Simulation summary

Nb-Pt-Ga compound Nb6PtGa (No. 139)
functional: DFT-r2SCAN
Ga 4p PDOS per atom integrated over occupied states: 2.3
centroid of the occupied Ga 4p PDOS (EF = 0): -2.80 eV

Ba-Pd-Au compound Ba3PdAu3 (No. 44)
functional: DFT-r2SCAN
Ba 5p PDOS per atom integrated over occupied states: 6.0
centroid of the occupied Ba 5p PDOS (EF = 0): -14.10 eV
Pd 4d PDOS per atom integrated over occupied states: 9.7
centroid of the occupied Pd 4d PDOS (EF = 0): -2.40 eV
Au 5d PDOS per atom integrated over occupied states: 9.8
centroid of the occupied Au 5d PDOS (EF = 0): -4.52 eV

FePt8Ga2 (C2/m)
functional: DFT-r2SCAN
Ga 4p PDOS per atom integrated over occupied states: 2.2
centroid of the occupied Ga 4p PDOS (EF = 0): -4.89 eV

AgTeO2F (P21/m)
functional: r2SCAN+rVV10
O 2p PDOS per atom integrated over occupied states: 5.0
occupied O 2p band center relative to the valence band maximum: -3.74 eV
F 2p PDOS per atom integrated over occupied states: 5.6
occupied F 2p band center relative to the valence band maximum: -4.29 eV

RbNp(SO4)2 (No. 14)
functional: r2SCAN+U
Rb 4p PDOS per atom integrated over occupied states: 6.0
occupied Rb 4p band center relative to the valence band maximum: -10.15 eV
Np 6d PDOS per atom integrated over occupied states: 1.1
occupied Np 6d band center relative to the valence band maximum: -6.17 eV
Np 5f PDOS per atom integrated over occupied states: 4.2
occupied Np 5f band center relative to the valence band maximum: -0.12 eV

double perovskite Ba2TmSbO6
functional: DFT-r2SCAN
Ba 5p PDOS per atom integrated over occupied states: 5.9
occupied Ba 5p band center relative to the valence band maximum: -10.53 eV
Tm 5d PDOS per atom integrated over occupied states: 1.4
occupied Tm 5d band center relative to the valence band maximum: -2.53 eV
Sb 5s PDOS per atom integrated over occupied states: 0.7
occupied Sb 5s band center relative to the valence band maximum: -7.32 eV

Ga7Al (Fm-3m)
functional: DFT-r2SCAN
Ga 4s PDOS per atom integrated over occupied states: 1.2
centroid of the occupied Ga 4s PDOS (EF = 0): -5.26 eV
Ga 4p PDOS per atom integrated over occupied states: 1.8
centroid of the occupied Ga 4p PDOS (EF = 0): -4.58 eV
Al 3p PDOS per atom integrated over occupied states: 1.7
centroid of the occupied Al 3p PDOS (EF = 0): -4.87 eV

La-Ni-Pt-Ga compound La2NiPt3Ga4 (No. 115)
functional: DFT-r2SCAN
Pt 5d PDOS per atom integrated over occupied states: 8.9
centroid of the occupied Pt 5d PDOS (EF = 0): -3.66 eV
Ga 4s PDOS per atom integrated over occupied states: 1.2
centroid of the occupied Ga 4s PDOS (EF = 0): -6.76 eV
Ga 4p PDOS per atom integrated over occupied states: 2.1
centroid of the occupied Ga 4p PDOS (EF = 0): -3.11 eV

Ta5Mo4Ir (P4/mmm)
functional: DFT-r2SCAN
Ta 5d PDOS per atom integrated over occupied states: 3.9
centroid of the occupied Ta 5d PDOS (EF = 0): -2.46 eV
Mo 4d PDOS per atom integrated over occupied states: 5.3
centroid of the occupied Mo 4d PDOS (EF = 0): -2.14 eV
Ir 5d PDOS per atom integrated over occupied states: 7.9
centroid of the occupied Ir 5d PDOS (EF = 0): -3.83 eV

HfZrCo2 (P4/mmm)
functional: DFT-r2SCAN
Hf 5d PDOS per atom integrated over occupied states: 3.2
centroid of the occupied Hf 5d PDOS (EF = 0): -2.59 eV
Zr 4d PDOS per atom integrated over occupied states: 3.2
centroid of the occupied Zr 4d PDOS (EF = 0): -2.45 eV
Co 3d PDOS per atom integrated over occupied states: 7.7
centroid of the occupied Co 3d PDOS (EF = 0): -2.48 eV

platinum(II) sulfate (PtSO4) (No. 15)
functional: DFT-r2SCAN
Pt 5d PDOS per atom integrated over occupied states: 8.4
occupied Pt 5d band center relative to the valence band maximum: -1.36 eV
S 3p PDOS per atom integrated over occupied states: 1.2
occupied S 3p band center relative to the valence band maximum: -8.28 eV
O 2p PDOS per atom integrated over occupied states: 4.8
occupied O 2p band center relative to the valence band maximum: -5.16 eV

Ca4ZnCoSi4O14 (No. 81)
functional: r2SCAN+U
O 2p PDOS per atom integrated over occupied states: 5.2
occupied O 2p band center relative to the valence band maximum: -3.56 eV

CoInTeO6 (No. 149)
functional: r2SCAN+U
Co 3d PDOS per atom integrated over occupied states: 7.1
occupied Co 3d band center relative to the valence band maximum: -2.09 eV
In 5s PDOS per atom integrated over occupied states: 0.5
occupied In 5s band center relative to the valence band maximum: -5.77 eV
In 5p PDOS per atom integrated over occupied states: 0.7
occupied In 5p band center relative to the valence band maximum: -4.27 eV

TiMnRuGe (titanium manganese ruthenium germanide) (No. 119)
functional: DFT-r2SCAN
Ge 4s PDOS per atom integrated over occupied states: 1.4
centroid of the occupied Ge 4s PDOS (EF = 0): -10.16 eV
Ge 4p PDOS per atom integrated over occupied states: 3.2
centroid of the occupied Ge 4p PDOS (EF = 0): -4.39 eV

Y-Pt-Au compound Y3Pt2Au (No. 65)
functional: DFT-r2SCAN
Y 4d PDOS per atom integrated over occupied states: 2.1
centroid of the occupied Y 4d PDOS (EF = 0): -2.90 eV
Pt 5d PDOS per atom integrated over occupied states: 9.0
centroid of the occupied Pt 5d PDOS (EF = 0): -3.43 eV
Au 5d PDOS per atom integrated over occupied states: 9.6
centroid of the occupied Au 5d PDOS (EF = 0): -5.21 eV

VNiB2 (vanadium nickel boride) (No. 62)
functional: DFT-r2SCAN
V 3d PDOS per atom integrated over occupied states: 3.9
centroid of the occupied V 3d PDOS (EF = 0): -2.65 eV
Ni 3d PDOS per atom integrated over occupied states: 8.7
centroid of the occupied Ni 3d PDOS (EF = 0): -2.88 eV
B 2p PDOS per atom integrated over occupied states: 2.7
centroid of the occupied B 2p PDOS (EF = 0): -5.15 eV

Ca2LaMoO6 (calcium lanthanum molybdenum oxide) (No. 2)
functional: r2SCAN+U
O 2p PDOS per atom integrated over occupied states: 5.0
occupied O 2p band center relative to the valence band maximum: -3.24 eV

La-Mg-Ga compound La2Mg3Ga2 (No. 12)
functional: DFT-r2SCAN
La 5d PDOS per atom integrated over occupied states: 2.4
centroid of the occupied La 5d PDOS (EF = 0): -1.47 eV
La 4f PDOS per atom integrated over occupied states: 0.1
centroid of the occupied La 4f PDOS (EF = 0): -1.03 eV
Ga 4s PDOS per atom integrated over occupied states: 1.3
centroid of the occupied Ga 4s PDOS (EF = 0): -6.11 eV

Ti3Ni2Pd2As4 (titanium nickel palladium arsenide) (No. 6)
functional: DFT-r2SCAN
Ti 3d PDOS per atom integrated over occupied states: 2.9
centroid of the occupied Ti 3d PDOS (EF = 0): -2.28 eV
Ni 3d PDOS per atom integrated over occupied states: 8.9
centroid of the occupied Ni 3d PDOS (EF = 0): -2.32 eV
Pd 4d PDOS per atom integrated over occupied states: 9.2
centroid of the occupied Pd 4d PDOS (EF = 0): -3.79 eV

LaY2Ag (P4/mmm)
functional: DFT-r2SCAN
Ag 4d PDOS per atom integrated over occupied states: 9.7
centroid of the occupied Ag 4d PDOS (EF = 0): -5.18 eV

Zr2ZnAs (Amm2)
functional: DFT-r2SCAN
Zr 4d PDOS per atom integrated over occupied states: 3.3
centroid of the occupied Zr 4d PDOS (EF = 0): -1.98 eV
Zn 3d PDOS per atom integrated over occupied states: 9.9
centroid of the occupied Zn 3d PDOS (EF = 0): -7.61 eV
As 4s PDOS per atom integrated over occupied states: 1.5
centroid of the occupied As 4s PDOS (EF = 0): -12.34 eV

C12H10ClN3O4 (No. 2)
functional: r2SCAN+rVV10
N 2p PDOS per atom integrated over occupied states: 3.1
occupied N 2p band center relative to the valence band maximum: -5.75 eV
Cl 3p PDOS per atom integrated over occupied states: 5.0
occupied Cl 3p band center relative to the valence band maximum: -3.25 eV

BaAg4Te3 (barium silver telluride) (No. 123)
functional: r2SCAN+rVV10
Te 5p PDOS per atom integrated over occupied states: 5.0
occupied Te 5p band center relative to the valence band maximum: -2.93 eV

PtAuSb4 (platinum gold antimonide) (No. 14)
functional: DFT-r2SCAN
Sb 5p PDOS per atom integrated over occupied states: 3.3
centroid of the occupied Sb 5p PDOS (EF = 0): -3.57 eV

Fe-Ni-Cu compound FeNi15Cu4 (No. 123)
functional: DFT-r2SCAN
Fe 3d PDOS per atom integrated over occupied states: 6.6
centroid of the occupied Fe 3d PDOS (EF = 0): -3.62 eV
Ni 3d PDOS per atom integrated over occupied states: 8.8
centroid of the occupied Ni 3d PDOS (EF = 0): -2.05 eV
Cu 3d PDOS per atom integrated over occupied states: 9.7
centroid of the occupied Cu 3d PDOS (EF = 0): -3.09 eV

Ca2NiPt4Sb3 (P-4m2)
functional: DFT-r2SCAN
Sb 5p PDOS per atom integrated over occupied states: 3.7
centroid of the occupied Sb 5p PDOS (EF = 0): -4.16 eV

Ba-In-Bi compound BaInBi2 (No. 15)
functional: r2SCAN+rVV10
Ba 5p PDOS per atom integrated over occupied states: 6.0
centroid of the occupied Ba 5p PDOS (EF = 0): -14.43 eV
In 5s PDOS per atom integrated over occupied states: 1.3
centroid of the occupied In 5s PDOS (EF = 0): -5.90 eV
In 5p PDOS per atom integrated over occupied states: 2.1
Bi 6s PDOS per atom integrated over occupied states: 1.8

HfB (Cmcm)
functional: DFT-r2SCAN
Hf 5d PDOS per atom integrated over occupied states: 2.9
centroid of the occupied Hf 5d PDOS (EF = 0): -2.31 eV
B 2p PDOS per atom integrated over occupied states: 2.6
centroid of the occupied B 2p PDOS (EF = 0): -3.35 eV

Na2MnVSe4 (sodium manganese vanadium selenide) (No. 10)
functional: DFT-r2SCAN
Mn 3d PDOS per atom integrated over occupied states: 5.3
centroid of the occupied Mn 3d PDOS (EF = 0): -3.50 eV
V 3d PDOS per atom integrated over occupied states: 3.6
centroid of the occupied V 3d PDOS (EF = 0): -1.59 eV
Se 4p PDOS per atom integrated over occupied states: 4.9
centroid of the occupied Se 4p PDOS (EF = 0): -2.86 eV

Ta2Cr3Ge (tantalum chromium germanide) (No. 166)
functional: DFT-r2SCAN
Ge 4p PDOS per atom integrated over occupied states: 3.0
centroid of the occupied Ge 4p PDOS (EF = 0): -4.46 eV

Y3Pd4In2 (C2/m)
functional: DFT-r2SCAN
In 5p PDOS per atom integrated over occupied states: 2.4
centroid of the occupied In 5p PDOS (EF = 0): -2.56 eV

YRh6Ge3Si (No. 187)
functional: DFT-r2SCAN
Y 4d PDOS per atom integrated over occupied states: 2.0
centroid of the occupied Y 4d PDOS (EF = 0): -2.95 eV
Rh 4d PDOS per atom integrated over occupied states: 8.4
centroid of the occupied Rh 4d PDOS (EF = 0): -2.81 eV
Ge 4s PDOS per atom integrated over occupied states: 1.3
centroid of the occupied Ge 4s PDOS (EF = 0): -9.45 eV